DFT results

Q: What does r2SCAN+rVV10 give for the reaction GaCl3(g) → GaCl2* + Cl* (dissociative adsorption; GaCl2 goes to the P atom and Cl to the In atom) at two bonded surface atoms (bare In and bare P) on bare InP(110) (surface supercell of 1.47 nm²)?
A: The d_Ga-P (new bond, final state) is 2.23 Å and the d_Cl-In (new bond, final state) is 2.38 Å.